Calculated properties

1. single silver atom on the (111) face of iridium, unreacted on the surface: r²SCAN+rVV10 (remark: this method missed its lab check) adsorption energy relative to the isolated gas-phase atom (positive = exothermic) 2.96 eV
2. clean α-Al2O3(0001) surface, ordered monolayer of C6H6O (R-OH → RO* + H*, R = phenyl, H* on a surface anion), packing density 5.11 molecules/nm², 2 per supercell: r²SCAN+rVV10 on rev-vdW-DF2 geometries (remark: this kind of calculation missed its lab check; such changes were mostly too negative) change in work function after coating, taken as the vacuum-level step with band bending neglected 1.66 eV
3. Si substituting for Ti at the metastable form of the coincidence interface of C54 TiSi2(001) with N-terminated wurtzite AlN(000-1), one antisite defect in every 0.79 nm², 4:9 surface cells coincident, 0.1° twist, AlN lattice strained by 2.5% and 1.9%, axes ordered from a (shortest) to c (longest): RPBE (remark: the same calculation in r2SCAN missed its lab check; an idealized interface, with no sites tried inside the AlN; the clean interface may be only metastable; the conductor would break within itself first) Rice–Wang change in the work of separation per antisite atom on the TiSi2 fracture surface (negative if embrittling) -0.32 eV
4. Al3Sc in Pm-3m, interstitial Al, in an open site, not as a dumbbell, lowest such form found: RPBE + dilute-defect thermodynamics with r²SCAN vibrations (remark: not checked against measurements) log10 of the equilibrium defect concentration per lattice site at 400 °C in the stoichiometric crystal -17.9, log10 ceq (per lattice site) at 400 °C, Al-rich by 0.2 at.% -16.0, log10 ceq (per lattice site) at 400 °C, Sc-rich by 0.2 at.% -19.8
5. a-InGaZnO4 at a low density of 5.24 g/cm³, O atom (neighbours Ga at 1.81 Å (which has 4 O), Ga at 1.86 Å (3 O), In at 2.39 Å (4 O); 3.21 Å from the defect) at an O vacancy holding one H (charge -1; as H on metal; the missing O was bonded to 2 Ga and 1 Zn; nearest metals Ga at 2.0 Å, Ga at 2.2 Å, In at 2.6 Å, Zn at 2.6 Å and Ga at 3.3 Å): HSE06 on r²SCAN geometries (remark: such values missed their lab check; a learned potential made the glass; it may ionize in a larger cell; metals trap two of the electrons, and in HSE06 such forms are almost never as stable as charge +1) ¹⁷O QCC (C_Q) 4.76 MHz, η (EFG) 0.47
6. P-doped 2H-WS2 (P63/mmc) with 2.08% of S sites substituted (7.7×10²⁰ cm⁻³), layered crystal in bulk form, neutral dopant superlattice, r2SCAN+rVV10 cell parameters of the undoped host, SOC excluded: TASK on r²SCAN+rVV10 geometries (remark: not checked against measurements) ΔEV on doping (host-core aligned) 0.112 eV, Bloch character retained by the valence band edge 94 %, VBM weight on P 3.6 %, EC(doped) − EC(undoped) with the host cores aligned 0.023 eV, conduction-band-edge spectral weight after doping 97 %, P share of the CB edge 0.2 %
7. first transition state in the aqueous cleavage of the B-O bond of B(OH)2-OPO(OH)2 (a cluster model of borophosphosilicate glass) by HF with H3O⁺, 3 further explicit waters, etchant at 1 mol/L, its parts already together, associative path; at this point: B-F forms: B3LYP-D4/C-PCM B(central)–O(leaving) bond length 1.432 Å, imaginary frequency (absolute value) 236 cm⁻¹, forming B–F bond distance 1.962 Å, entering group–reaction centre–leaving group angle 96 deg
8. diamond-cubic Ge in Fd-3m, interstitial Fe, charge +1, 3 unpaired electrons, no free-carrier scattering, 1e20 defects/cm³: r²SCAN + T-matrix and Boltzmann transport (remark: this method missed its lab check on dopants that give free carriers; leaves out scattering by the defect's spin or reorientation; rough, as its electronic state depends on the k-points; rough, as an atom is too loosely held to be harmonic) relative decrease in lattice thermal conductivity κL at 300 K 45 %, additional thermal resistivity at 300 K 14 m K/kW
9. β-Si3N4, Si_{N}-O_{i} complex, global-minimum configuration found for each charge state: DFT-r2SCAN (remark: not checked against measurements) relaxation volume for q = -3, EF at the VBM 10.9 Å³, relaxation volume in charge state -3 with the Fermi level at the conduction band minimum 4.0 Å³, linear strain dependence of the formation energy under in-plane biaxial tension on (001), defect charge -3, Fermi level pinned at the valence band edge -166 meV/%, rate of change of the formation energy with uniaxial-stress tensile strain along [100], q = -3, Fermi energy at the valence band edge, lowest value over orientations -244 meV/%, max. dE_f/dε over orientations (uniaxial stress ∥ [100], tensile ε > 0, q = -3, EF = E_VBM) 116 meV/%
10. initially bare W(110), then modified (added O: 4.7 per nm²), recoil ejection of O from the surface, kick along the outward normal to the O atom, which has 3 O-W bonds to the surface and lies 0.01 Å below the highest atom, 0.85 nm² cell at 0 K: RPBE on r²SCAN geometries (remark: the same calculation in r2SCAN missed its lab check on differences between elements' cohesive energies) rigid dissociation energy for loss of neutral O (no atoms relaxed) 6.92 eV
11. TiN in #225, freestanding (111) thin film (t = 0.37 nm), 3 atomic planes, top and bottom surfaces terminated by titanium: DFT-r2SCAN (remark: not checked against measurements; magnetic here, unlike the bulk, perhaps spuriously) formation energy per atom relative to the bulk compound at 0 K (chemical potential of excess atoms taken from titanium metal) 0.617 eV atom⁻¹, 0 K surface excess energy per nominal area with a metallic Ti reservoir for off-stoichiometric atoms 1.91 J m⁻²
12. atom of hydrogen bound to the aluminum-terminated (100) face of RuAl already covered with 7.4 CH3 units per square nanometer, 1.07 nm² of surface per periodic cell: optB88-vdW//rev-vdW-DF2 (remark: the same calculation in rev-vdW-DF2 missed its lab check on clean surfaces) formation energy relative to H2(g) -0.32 eV, adsorption energy relative to that on the clean surface (positive = destabilized) -0.08 eV
13. CuAl(110) slab in #12, outer planes as cut: Al/Al/Al/Cu at depths of 0.0/0.5/0.9/1.4 Å, axes: 12.1 × 4.1 × 6.9 Å: rev-vdW-DF2 (remark: not checked against measurements; the surface reconstructs far from this termination) vacuum work function 4.36 eV
14. α-quartz SiO2(0001) with 9.7 geminal silanols per nm², then modified (OH replaced by F: 6.3 per nm²), recoil ejection of SiF2 from the surface, kick along the outward normal to the group SiF2 as a whole, which has 2 Si-O bonds to the surface and whose Si lies 1.28 Å below the highest atom, 1.44 nm² cell at 0 K, one trajectory after a recoil of 17.77 eV: r²SCAN molecular dynamics (remark: may be off, as the trajectory didn't conserve energy well) largest displacement of any substrate atom when the SiF2O fragment breaks free of the surface 1.64 Å
15. solid Nb(C5Me5)(C7H7) (C7H7 has SMILES C1=CC=C[CH-]C=C1), molecular crystal, space group Pnma, 4 formula units per primitive cell, hypothetical packing copied from the Ta analogue, an ordered model of a disordered crystal: r²SCAN-D4//rev-vdW-DF2 (remark: the same calculation in rev-vdW-DF2 missed its lab check on differences between like compounds) energy of sublimation in the static-lattice approximation 99.8 kJ mol⁻¹, enthalpy of sublimation at 298 K, estimated as the static sublimation energy minus 2RT 94.8 kJ mol⁻¹, D4 dispersion contribution to the static sublimation energy 64.7 kJ mol⁻¹
16. hexagonal La2O3, v_{O}-mediated F_{O} diffusion, path: the lowest for long-range travel within one plane, charge +3: DFT-PBEsol (remark: the pair may not be bound; not checked against measurements) barrier height for migration 0.66 eV
17. GeF5(OH)²⁻ ion in water solution, oct., spin mult. 1: B3LYP-D4/C-PCM with no outer waters maximum harmonic frequency ω_max 3807 cm⁻¹
18. gaseous OEt, name: ethoxyl radical: ωB97M-V//ωB97X-D3(BJ) (remark: not checked against measurements; a structure keeps a stray imaginary mode) vertical ionization potential 10.34 eV, IP_ad (cation rearranges during geometry optimization) 6.28 eV, VEA 1.40 eV
19. Si substituting for Ni at the coincidence interface of Si-terminated NiSi2(111) with Si-terminated 3C-SiC(111), one antisite atom per 1.13 nm², matched at 9:13 surface cells, rotated by 13.9°, SiC strained by 2.9% and 2.9%: DFT-PBEsol (remark: the same calculation in r2SCAN missed its lab check; an idealized interface, with no sites tried inside the SiC; the conductor would break within itself first) Rice–Wang change in the work of separation per antisite atom on the NiSi2 fracture surface (negative if embrittling) -0.48 eV
20. GaN, Cd_{Ga}-Si_{Ga} complex, spin magnetic moments of 1 and 0 μB in charge states +1 and 0, respectively: DFT-HSE06 (remark: from an extrapolated curve; such barriers missed their lab check, and real ones can be far lower) Marcus-theory energy barrier to hole capture, initial charge 0 0.05 eV
21. AlN(0001) with 4.0 × 10¹⁴ HF/cm² adsorbed on an initial termination of 75% Al–NH2 and 25% Al–NH3, simulation cell with a 1.00 nm² cross-section parallel to the surface: r²SCAN+rVV10 (remark: from a provisional projection; the polar slab has an unscreened field) average Al-N back-bond ICOHP before surface modification (bonds that stay intact, surface Al that receives 1 added F) -5.66 eV, mean ICOHP per intact Al–N back bond in the modified surface, surface Al carrying 1 added F -5.72 eV
22. monoclinic ZrO2 in P21/c, Hg on Zr's site, net spin 1 μB at charge +1 and 0 μB at charge 0, in a metastable form at charge +1: DFT-r2SCAN (remark: such energies were too low in their lab check) Eem for electron capture at q = +1 (vertical, if radiative) 2.83 eV
23. wurtzite GaN with Gd on 16.7% of the cation sites, (0001) film at +1% biaxial strain, one quasi-random Ga40Gd8N48 cell, single domain: DFT-PBEsol (remark: not checked against measurements) C11 259 GPa, C12 115 GPa, C13 103 GPa, C33 258 GPa, C44 73 GPa
24. the gas-phase reaction Al(CH3)2F → Al(CH2)F + CH4: rev-vdW-DF2//PBE0-D3(BJ) (remark: the same calculation in ωB97M-V missed its lab check on main-group barriers) activation enthalpy at 298 K (one step) 305.0 kJ mol⁻¹
25. metathesis reaction Hf(CH3O)4 + BH3 → HfH(CH3O)3 + BH2OCH3 in the gas phase: PW6B95-D3(BJ)//ωB97X-D3(BJ) (remark: not checked against measurements) ΔH_rxn at 298 K 1.2 kJ mol⁻¹
26. solid Al(tBu)3, molecular crystal, space group P21/c, 8 formula units per primitive cell, an ordered model of a disordered crystal: rev-vdW-DF2 D_calc 0.983 g cm⁻³, cell edge length parallel to the unique axis 9.981 Å
27. Al6Re in #63, Re_{i} center, Re-Al dumbbell centred on the Al sublattice, lowest-energy variant found: r²SCAN + dilute-defect thermodynamics with r²SCAN vibrations (remark: not checked against measurements) log10 of the equilibrium defect concentration per lattice site at 400 °C in the stoichiometric crystal -18.1, log10 ceq (per lattice site) at 400 °C, Al-rich by 0.2 at.% -25.1, log10 ceq (per lattice site) at 400 °C, Re-rich by 0.2 at.% -9.8
28. rutile GeO2 in #136, N_{O}-H_{i} complex, charge +1, spin 1/2, about Cs symmetry, nucleus: N with 3 Ge at 1.90 to 1.95 Å, part of the defect and with the most spin: DFT-HSE06 integrated p spin density inside the atomic PAW sphere 0.589 electrons
29. gas-phase dissociative ionization e⁻ + triaz → (CH3)2CHNNNC(CH3)2 + H⁺ + 2 e⁻, parent molecule: the neutral radical of the 1,3-diisopropyltriazenido ligand: PBE0-D3(BJ)//ωB97X-D3(BJ) (remark: not checked against measurements) thermochemical onset at 0 K 15.28 eV
30. aqueous [Ru(C3H6NO2)(H2O)4]²⁺, octahedral, doublet, ligand bound by 1 amine N and 1 carboxyl O; ligand, in any protonation state: L-alaninate: B3LYP-D4/C-PCM with no outer waters Ru–O(carboxyl) distance 1.965 Å, ruthenium–amine nitrogen bond length 2.067 Å, shortest ruthenium–water bond length 2.045 Å, d_max(Ru–OH2) 2.147 Å
31. InTaSe2 in P-6m2: r²SCAN + Boltzmann transport with electron-phonon scattering (remark: this method missed its lab check on Hall coefficients for a constant mean free path; the lattice has imaginary phonons at 295 K in one or more functionals; the phonons aren't converged) ordinary low-field Hall coefficient RH for B ∥ a at 295 K (negative for electrons) 5.88 ×10⁻¹⁰ m³/C, weak-field ordinary Hall constant at 295 K for a c-axis field (positive if hole-like) -2.78 ×10⁻¹⁰ m³/C, orientation-averaged normal Hall coefficient at 295 K (low field, negative for n-type conduction) 2.99 ×10⁻¹⁰ m³/C, lattice-scattering-limited Hall mobility at 295 K based on averages over directions 3.2 cm²/(V s)
32. gas-phase reaction SiMe3F → SiMe3 + F: a collision-limit estimate on CCSD(T)//PBE0-D3(BJ) (remark: not checked against measurements) upper bound on log10(k∞/s⁻¹) at 200 °C -56.1, upper bound on log10(k∞/s⁻¹) at 300 °C -43.3, upper bound on log10(k∞/s⁻¹) at 400 °C -34.3